Computed values

| crystal | symmetry | method | lowest zone-center optical phonon frequency (negative if imaginary) [cm⁻¹] |
|---|---|---|---|
| Sc2FeAl4Si2 (scandium iron aluminum silicide) | I4/mmm, #139 | HSEsol | 123.3 |
| Ti2Mo8AlNi intermetallic | P-1, #2 | EAM (force field) | 130.5 |